Calculated properties

At the AM05 level, BaO9Pb2Sc4 in R-3m, no. 166 (remark: doubtful: it includes the strain energy of another functional's geometry) shows a mixing energy relative to Ba3Sc4O9 and Pb3Sc4O9 in the R-3m structure of -30.20 meV/atom.